When Na2PtF6 (sodium hexafluoroplatinate) (space group P-3m1) is calculated with PBEsol (remark: without LO-TO splitting), the ω_max(Γ) is 599 1/cm.
We ran DD-PBE0 on Sc2GeO4 (space group Fd-3m) (at p = 8 GPa) and found that its computed bandgap energy is 3.0 eV.
We ran PBEsol on Cu2MnSiS3Se (space group Cm) (at p = 7.5 GPa) and found that its magnetic moment is 0.6 μB per atom.
When Sc4CoZnAlGa (space group R3m) is calculated with PBEsol+DMFT, the largest lasting magnetic moment of any d shell in the paramagnetic regime is 0.781 μ_B, the max. instantaneous d moment is 1.610 μ_B and the quasiparticle mass enhancement 1/Z is 1.695.
We ran PBEsol on Co4PtNi5 (space group C2/m) and found that its ΔEf is 0.0 eV per atom.
When YbI2 (ytterbium(II) iodide) (space group Pnnm) is calculated with HSE06+BSE, the optical transition energy (median) is 6.029 eV.
We ran GAM on Cu2CaGeTe4 (space group Aem2) (remark: doubtful: it includes the strain energy of another functional's geometry) and found that its ΔEf is -0.2 eV per atom.
When ScWMo4 (space group C2/m) (uniaxial strain ε = -2% along [001]) is calculated with PET-MAD-S 1.6 (machine-learned potential), the total energy per atom referenced to zero strain is 5.449 meV atom⁻¹ and the σ_uniaxial (tensile > 0) is -5.319 GPa.